r2SCAN run on Co3Tb2Ge5 (Ibam) finished: elastic constant (C44) = 84.1 GPa, elastic constant (C55) = 4.9 GPa, elastic constant (C66) = 80.7 GPa